| Formula | Symmetry | Functional | Result |
|---|---|---|---|
| Cr1 Rh1 Zr2 | P4/mmm | r2SCAN | width of hyperbolic range 0.00 eV; mean interband ε2 from 800 to 2500 nm 54 |
| Ba1 Pt2 Sr2 | P4/mbm | r2SCAN | interband ε2 (3 eV) 8.3; interband ε2 (5 eV) 4.8 |
| Ta3SeBr7 | P3m1 | r²SCAN+rVV10 | electron effective mass 2.70 electron masses |
| Ir1 Sc1 Zn2 | Pmmn | r2SCAN | permittivity at 633 nm (ε1) 17; permittivity at 633 nm (ε2) 17 |
| Ga7 Pt4 Sr3 | C2/m | r2SCAN | mean Bader charge (Sr) 1.37 e; mean Bader charge (Pt) -1.38 e; mean Bader charge (Ga) 0.20 e |
| Al1 Mo2 Ru1 | Immm | r2SCAN | electrons per atom (filled shells, Mo 4d) 5.2; band centre from the Fermi level (filled shells, Mo 4d) -3.01 eV; electrons per atom (filled shells, Ru 4d) 7.4; band centre from the Fermi level (filled shells, Ru 4d) -3.00 eV; electrons per atom (filled shells, Al 3p) 2.2; band centre from the Fermi level (filled shells, Al 3p) -3.65 eV |
| Ba1 F6 Se1 | R-3m | r2SCAN | distance to the next valence band 2.32 eV |
| Al3 Mg1 Ni4 | P4/mmm | r2SCAN | colour CIELAB (L*) 70; colour CIELAB (a*) 4; colour CIELAB (b*) -8; colour CIELAB (C*) 9 |
| In2 Rh3 Ti2 | R-3m | r2SCAN | quadrupole coupling size (In) 131 MHz; highest NQR line (In) 21.8 MHz |
| Mn1 O4 Sn1 Zn1 | Imma | r²SCAN+U shifted to the HSE06 gap | refractive index at 589 nm (along a) 2.00; refractive index at 589 nm (along b) 2.04; refractive index at 589 nm (along c) 2.05 |
| PuCu2 | Imma | r2SCAN | electrons per atom (filled shells, Pu 6d) 2.7; band centre from the Fermi level (filled shells, Pu 6d) -2.70 eV; electrons per atom (filled shells, Pu 5f) 5.4; band centre from the Fermi level (filled shells, Pu 5f) -1.01 eV; electrons per atom (filled shells, Cu 3d) 9.7; band centre from the Fermi level (filled shells, Cu 3d) -3.25 eV |
| As2 P1 Se1 Y4 | P2/m | r2SCAN | nearest neighbours (Y–As) 2.85 Å; nearest neighbours (Y–P) 2.85 Å; nearest neighbours (Y–Se) 2.92 Å |